{"compound": "gas-phase unimolecular decomposition of the SiFClBr2 cation to SiFClBr + Br⁺", "method": "ωB97M-V//ωB97X-D3(BJ)", "remark": "not checked against measurements", "energy change on dissociation at 0 K [eV]": 5.02}
{"compound": "gas-phase dissociation ZnMe(NC4H8)⁺ → Zn(NC4H8)⁺ + CH3", "system": "ligand: pyrrolidino", "method": "ωB97M-V//ωB97X-D3(BJ)", "remark": "not checked against measurements", "energy change on dissociation at 0 K [eV]": 3.23}
{"compound": "the gas-phase dissociation IrOF2⁺ → IrOF⁺ + F", "method": "ωB97M-V//ωB97X-D3(BJ)", "remark": "not checked against measurements", "energy change on dissociation at 0 K [eV]": 3.30}
{"compound": "the gas-phase dissociation Co(tmeda)⁺ → Co⁺ + tmeda", "system": "tmeda: tetramethylethylenediamine", "method": "ωB97M-V//ωB97X-D3(BJ)", "remark": "not checked against measurements", "energy change on dissociation at 0 K [eV]": 4.05}
{"compound": "Cl loss from SiCl2Br⁺ to give SiClBr⁺ in the gas phase", "method": "ωB97M-V//ωB97X-D3(BJ)", "remark": "not checked against measurements", "energy change on dissociation at 0 K [eV]": 4.50}
{"compound": "the gas-phase dissociation GeCl2⁻ → GeCl + Cl⁻", "method": "ωB97M-V//ωB97X-D3(BJ)", "remark": "not checked against measurements", "energy change on dissociation at 0 K [eV]": 1.90}
{"compound": "the gas-phase dissociation NiOCl⁻ → NiCl⁻ + O", "method": "ωB97M-V//ωB97X-D3(BJ)", "remark": "not checked against measurements; unsure, as CCSD(T) disagrees; a ground state's spin is unsure", "energy change on dissociation at 0 K [eV]": 5.22}
{"compound": "F loss from FeF3⁺ to give FeF2⁺ in the gas phase", "method": "ωB97M-V//ωB97X-D3(BJ)", "remark": "not checked against measurements", "energy change on dissociation at 0 K [eV]": 1.56}